## Ti6Ni5Pd in C2/m
r²SCAN results
PDOS(E_F) of titanium 3d orbitals per eV per atom of Ti: 0.84
PDOS(E_F) of nickel 3d orbitals per eV per atom of Ni: 0.42
PDOS(E_F) of palladium 4d orbitals per eV per atom of Pd: 0.22